Simulation summary

formula, space group, method, remark, result, experiment
BaAu2Sn2, P21/m, PET-OMat-S (machine-learned potential), -, polycrystalline shear modulus in the Voigt-Reuss-Hill approximation 14.71 GPa; Young's modulus (Voigt–Reuss–Hill average) 40.56 GPa; Poisson's ratio from the Hill-averaged bulk and shear moduli 0.378; longitudinal sound speed in the polycrystalline material 2.830 km s⁻¹; transverse acoustic velocity v_T in polycrystalline form 1.252 km s⁻¹; elastic-constant Debye temperature T_D 139.9 K, -
Rb2PdCl2FBr, Amm2, GGA-PBEsol, -, polycrystalline shear modulus in the Voigt-Reuss-Hill approximation 7.96 GPa; Young's modulus (Voigt–Reuss–Hill average) 19.96 GPa; largest normal-mode wavenumber at the simulation cell's Brillouin-zone center 417.1 cm^-1; Poisson's ratio from the Hill-averaged bulk and shear moduli 0.254; longitudinal sound speed in the polycrystalline material 2.575 km s⁻¹; transverse acoustic velocity v_T in polycrystalline form 1.478 km s⁻¹, -
Ti2FeZn3, R-3m, GGA-PBEsol, doubtful, polycrystalline shear modulus in the Voigt-Reuss-Hill approximation 80.34 GPa; Young's modulus (Voigt–Reuss–Hill average) 199.7 GPa; stiffness matrix element C11 227.1 GPa; stiffness matrix element C12 84.17 GPa; stiffness matrix element C13 76.81 GPa; stiffness matrix element C33 234.1 GPa, -
CaCdMgSi2, I-4m2, PET-MAD-S 1.6 (machine-learned potential), -, polycrystalline shear modulus in the Voigt-Reuss-Hill approximation 34.41 GPa; Young's modulus (Voigt–Reuss–Hill average) 86.54 GPa; stiffness matrix element C11 121.9 GPa; stiffness matrix element C12 15.22 GPa; stiffness matrix element C13 35.30 GPa; stiffness matrix element C33 121.0 GPa, -
zinc-blende InN, -, GGA-PBEsol, -, polycrystalline shear modulus in the Voigt-Reuss-Hill approximation 52.69 GPa; Young's modulus (Voigt–Reuss–Hill average) 139.9 GPa; stiffness matrix element C11 172.4 GPa; stiffness matrix element C12 116.4 GPa; stiffness matrix element C44 80.32 GPa; largest normal-mode wavenumber at the simulation cell's Brillouin-zone center 560.5 cm^-1, -
Mg2AgAlTe4, I-42m, PET-OMAD-S (machine-learned potential), -, polycrystalline shear modulus in the Voigt-Reuss-Hill approximation 14.54 GPa; Young's modulus (Voigt–Reuss–Hill average) 38.88 GPa; stiffness matrix element C11 52.94 GPa; stiffness matrix element C12 33.76 GPa; stiffness matrix element C13 33.38 GPa; stiffness matrix element C33 51.80 GPa, -
AgSbO2, C2/c, MACE-MPA-0 (machine-learned potential), doubtful: it relaxed to a cell whose proportions differ from the given one's by over 8%, polycrystalline shear modulus in the Voigt-Reuss-Hill approximation 13.04 GPa; Young's modulus (Voigt–Reuss–Hill average) 33.76 GPa; Poisson's ratio from the Hill-averaged bulk and shear moduli 0.295; longitudinal sound speed in the polycrystalline material 2.797 km s⁻¹; transverse acoustic velocity v_T in polycrystalline form 1.509 km s⁻¹; elastic-constant Debye temperature T_D 188.1 K, -
CaAuInGa, C2/m, PET-OMat-S (machine-learned potential), -, polycrystalline shear modulus in the Voigt-Reuss-Hill approximation 27.76 GPa; Young's modulus (Voigt–Reuss–Hill average) 71.48 GPa; Poisson's ratio from the Hill-averaged bulk and shear moduli 0.288; longitudinal sound speed in the polycrystalline material 3.456 km s⁻¹; transverse acoustic velocity v_T in polycrystalline form 1.887 km s⁻¹; elastic-constant Debye temperature T_D 222.1 K, -
NiAu4Ag, P4/mmm, EAM (force field), -, polycrystalline shear modulus in the Voigt-Reuss-Hill approximation 33.40 GPa; Young's modulus (Voigt–Reuss–Hill average) 93.06 GPa; stiffness matrix element C11 204.1 GPa; stiffness matrix element C12 107.7 GPa; stiffness matrix element C13 133.7 GPa; stiffness matrix element C33 155.8 GPa, -
TaNiP, P-6m2, PET-OMat-S (machine-learned potential), -, polycrystalline shear modulus in the Voigt-Reuss-Hill approximation 113.8 GPa; Young's modulus (Voigt–Reuss–Hill average) 294.2 GPa; stiffness matrix element C11 394.1 GPa; stiffness matrix element C12 213.4 GPa; stiffness matrix element C13 145.3 GPa; stiffness matrix element C33 346.5 GPa, -
Cs2SCl4Br2, I4/mmm, WC, -, polycrystalline shear modulus in the Voigt-Reuss-Hill approximation 7.55 GPa; Young's modulus (Voigt–Reuss–Hill average) 18.91 GPa; stiffness matrix element C11 25.25 GPa; stiffness matrix element C12 5.45 GPa; stiffness matrix element C13 8.78 GPa, -
KRbZrClI3Br2, P1, PBE0, -, polycrystalline shear modulus in the Voigt-Reuss-Hill approximation 2.91 GPa; Young's modulus (Voigt–Reuss–Hill average) 7.46 GPa; largest normal-mode wavenumber at the simulation cell's Brillouin-zone center 298.6 cm^-1; mixing energy relative to Rb2ZrClI3Br2 and K2ZrClI3Br2 in the Cm structure 0.044 meV per atom; Poisson's ratio from the Hill-averaged bulk and shear moduli 0.280; longitudinal sound speed in the polycrystalline material 1.624 km s⁻¹, -
TiBiS2, P-6m2, PET-OMat-S (machine-learned potential), -, polycrystalline shear modulus in the Voigt-Reuss-Hill approximation 27.71 GPa; Young's modulus (Voigt–Reuss–Hill average) 73.39 GPa; stiffness matrix element C11 106.9 GPa; stiffness matrix element C12 44.01 GPa; stiffness matrix element C13 36.58 GPa; stiffness matrix element C33 193.9 GPa, -
NbWSi2C4, P3m1, PET-OMAD-S (machine-learned potential), -, polycrystalline shear modulus in the Voigt-Reuss-Hill approximation 37.92 GPa; Young's modulus (Voigt–Reuss–Hill average) 107.4 GPa; stiffness matrix element C11 332.4 GPa; stiffness matrix element C12 125.3 GPa; stiffness matrix element C13 148.4 GPa; stiffness matrix element C33 425.5 GPa, -
Cd3Zn4O7, R3m, GGA-PBEsol, -, polycrystalline shear modulus in the Voigt-Reuss-Hill approximation 24.29 GPa; Young's modulus (Voigt–Reuss–Hill average) 68.30 GPa; stiffness matrix element C11 156.9 GPa; stiffness matrix element C12 93.35 GPa; stiffness matrix element C13 95.01 GPa; stiffness matrix element C33 220.0 GPa, -
CoNi2Al3, P4/mmm, PET-OMAD-S (machine-learned potential), -, polycrystalline shear modulus in the Voigt-Reuss-Hill approximation 72.90 GPa; Young's modulus (Voigt–Reuss–Hill average) 190.4 GPa; stiffness matrix element C11 231.7 GPa; stiffness matrix element C12 120.7 GPa; stiffness matrix element C13 147.0 GPa; stiffness matrix element C33 183.7 GPa, -
Cs3Ag2I, P4/mmm, rev-vdW-DF2, -, polycrystalline shear modulus in the Voigt-Reuss-Hill approximation 7.19 GPa; Young's modulus (Voigt–Reuss–Hill average) 17.49 GPa; stiffness matrix element C11 19.84 GPa; stiffness matrix element C12 5.80 GPa; stiffness matrix element C13 5.65 GPa, -
Ti3Zn2Al, P4/mmm, PET-OMat-S (machine-learned potential), -, polycrystalline shear modulus in the Voigt-Reuss-Hill approximation 48.41 GPa; Young's modulus (Voigt–Reuss–Hill average) 125.7 GPa; stiffness matrix element C11 137.6 GPa; stiffness matrix element C12 84.44 GPa; stiffness matrix element C13 88.04 GPa; stiffness matrix element C33 139.5 GPa, -
TaNbW6, P4/mmm, MACE-MPA-0 (machine-learned potential), -, polycrystalline shear modulus in the Voigt-Reuss-Hill approximation 130.0 GPa; Young's modulus (Voigt–Reuss–Hill average) 346.9 GPa; stiffness matrix element C11 511.0 GPa; stiffness matrix element C12 296.8 GPa; stiffness matrix element C13 235.3 GPa; stiffness matrix element C33 572.9 GPa, -
Ba3Fe2S6, I4/mmm, PET-OMat-S (machine-learned potential), not the ground state, polycrystalline shear modulus in the Voigt-Reuss-Hill approximation 20.25 GPa; Young's modulus (Voigt–Reuss–Hill average) 52.40 GPa; stiffness matrix element C11 69.22 GPa; stiffness matrix element C12 33.93 GPa; stiffness matrix element C13 22.93 GPa; stiffness matrix element C33 83.22 GPa, -
Rb2ZnGeSe4, I-42m, BEEF-vdW, -, polycrystalline shear modulus in the Voigt-Reuss-Hill approximation 11.08 GPa; Young's modulus (Voigt–Reuss–Hill average) 27.82 GPa; stiffness matrix element C11 32.50 GPa; stiffness matrix element C12 10.35 GPa; stiffness matrix element C13 5.50 GPa, -
NiPd2Zn, Fm-3m, PET-OMat-S (machine-learned potential), -, polycrystalline shear modulus in the Voigt-Reuss-Hill approximation 36.47 GPa; Young's modulus (Voigt–Reuss–Hill average) 101.6 GPa; stiffness matrix element C11 164.4 GPa; stiffness matrix element C12 153.5 GPa; stiffness matrix element C44 96.88 GPa; Poisson's ratio from the Hill-averaged bulk and shear moduli 0.392, -
Ta3NbAs2P2, Cm, GGA-PBEsol, -, polycrystalline shear modulus in the Voigt-Reuss-Hill approximation 108.4 GPa; Young's modulus (Voigt–Reuss–Hill average) 275.4 GPa; largest normal-mode wavenumber at the simulation cell's Brillouin-zone center 404.2 cm^-1; mixing energy relative to Nb2AsP and Ta2AsP in the Cm structure -0.490 meV per atom; Poisson's ratio from the Hill-averaged bulk and shear moduli 0.270; longitudinal sound speed in the polycrystalline material 5.641 km s⁻¹, -
Ga4AlAs2Sb3, Cm, GGA-PBEsol, -, polycrystalline shear modulus in the Voigt-Reuss-Hill approximation 34.58 GPa; Young's modulus (Voigt–Reuss–Hill average) 86.59 GPa; Poisson's ratio from the Hill-averaged bulk and shear moduli 0.252; empirically predicted hardness H_V 5.221 GPa; longitudinal sound speed in the polycrystalline material 4.472 km s⁻¹; transverse acoustic velocity v_T in polycrystalline form 2.575 km s⁻¹, -
GaAs, P6_3/mmc, PET-OMAD-S (machine-learned potential), -, polycrystalline shear modulus in the Voigt-Reuss-Hill approximation 11.48 GPa; Young's modulus (Voigt–Reuss–Hill average) 32.79 GPa; stiffness matrix element C11 86.65 GPa; stiffness matrix element C12 64.83 GPa; stiffness matrix element C13 68.82 GPa; stiffness matrix element C33 114.7 GPa, "GaAs (F-43m): shear modulus = 48.7 GPa, Young's modulus = 124 GPa"
Ta2Mo, P-3m1, SevenNet-l3i5 (machine-learned potential), -, polycrystalline shear modulus in the Voigt-Reuss-Hill approximation 42.79 GPa; Young's modulus (Voigt–Reuss–Hill average) 120.5 GPa; stiffness matrix element C11 277.7 GPa; stiffness matrix element C12 194.4 GPa; stiffness matrix element C13 186.5 GPa; stiffness matrix element C33 288.4 GPa, -
LiBeZrAu, F-43m, GGA-PBEsol, -, polycrystalline shear modulus in the Voigt-Reuss-Hill approximation 47.87 GPa; Young's modulus (Voigt–Reuss–Hill average) 126.7 GPa; stiffness matrix element C11 155.6 GPa; stiffness matrix element C12 101.8 GPa; stiffness matrix element C44 70.41 GPa, -
Al2B2P3Sb, R3m, PET-OMAD-S (machine-learned potential), -, polycrystalline shear modulus in the Voigt-Reuss-Hill approximation 54.01 GPa; Young's modulus (Voigt–Reuss–Hill average) 136.6 GPa; stiffness matrix element C11 170.3 GPa; stiffness matrix element C12 56.90 GPa; stiffness matrix element C13 48.25 GPa; stiffness matrix element C33 229.2 GPa, -
Cu2GeSTe2, Imm2, PET-OMat-S (machine-learned potential), -, polycrystalline shear modulus in the Voigt-Reuss-Hill approximation 21.86 GPa; Young's modulus (Voigt–Reuss–Hill average) 57.94 GPa; Poisson's ratio from the Hill-averaged bulk and shear moduli 0.325; longitudinal sound speed in the polycrystalline material 3.905 km s⁻¹; transverse acoustic velocity v_T in polycrystalline form 1.988 km s⁻¹; elastic-constant Debye temperature T_D 228.8 K, -
TiTa2Mo3, P4/mmm, PET-OMAD-S (machine-learned potential), -, polycrystalline shear modulus in the Voigt-Reuss-Hill approximation 36.72 GPa; Young's modulus (Voigt–Reuss–Hill average) 103.6 GPa; stiffness matrix element C11 276.3 GPa; stiffness matrix element C12 152.7 GPa; stiffness matrix element C13 152.4 GPa; stiffness matrix element C33 273.7 GPa, -
Sc2InN3, Immm, GGA-PBEsol, -, polycrystalline shear modulus in the Voigt-Reuss-Hill approximation 127.4 GPa; Young's modulus (Voigt–Reuss–Hill average) 315.2 GPa; Poisson's ratio from the Hill-averaged bulk and shear moduli 0.237; longitudinal sound speed in the polycrystalline material 7.949 km s⁻¹; transverse acoustic velocity v_T in polycrystalline form 4.666 km s⁻¹, -
CoPt2Ni, P2/m, EAM (force field), -, polycrystalline shear modulus in the Voigt-Reuss-Hill approximation 62.40 GPa; Young's modulus (Voigt–Reuss–Hill average) 171.2 GPa; Poisson's ratio from the Hill-averaged bulk and shear moduli 0.371; longitudinal sound speed in the polycrystalline material 4.302 km s⁻¹; transverse acoustic velocity v_T in polycrystalline form 1.946 km s⁻¹; elastic-constant Debye temperature T_D 279.3 K, -